Calculated properties

Crystal	Space group	Case	Functional	Result
BaMg2N2 (barium magnesium nitride)	P-3m1	-	BEEF-vdW	volume 16.2 Å³ per atom
ZnCdSe2	Pmc21	-	HSE06	energy of formation -0.81 eV per atom
CN2OS2	P212121	under 4 GPa pressure	GW (G₀W₀@PBEsol)	theoretical band gap 3.76 eV
Ca4H6BrCl	C2/m	biaxially strained by +1.5% in the (010) plane	PBEsol	static permittivity 14.6